the reaction HCOOH* → CHOH* + O* on Mo(110) precovered with 6.2 O per nm², 1.12 nm² cell | harmonic transition-state theory on optB88-vdW//rev-vdW-DF2 (remark: the same calculation in rev-vdW-DF2 missed its lab check on clean surfaces' barriers; the barrier may be too high, as the path starts above the reactants' lowest state; any barrier to entering the layer is left out) | log10 of the reactive sticking probability at 300 °C, assuming no blocking by the layer 0.0
the reaction Ru(PhEt)(chd)* → Ru(chd)* + PhEt* on Ru(0001) precovered with 5.0 H per nm², 1.59 nm² cell, PhEt: ethylbenzene, chd: 1,3-cyclohexadiene | harmonic transition-state theory on RPBE//rev-vdW-DF2 (remark: the search may have missed a lower arrangement of the layer; the path may rise further; any barrier to entering the layer is left out; only an estimate, as no saddle converged; may be too fast, as any rise to the separated fragments isn't counted) | log10 of the reactive sticking probability at 300 °C, assuming no blocking by the layer -20.9